Within r²SCAN, W substituting for Al at the Σ9 (221)[1-10] symmetric tilt grain boundary in CsCl-type NiAl (1.35 solute atoms per nm²) (remark: not checked against measurements; a lower structure may exist) is found to have a segregation energy from the same sort of site in bulk NiAl (negative if bound) (most stable site) of -0.78 eV.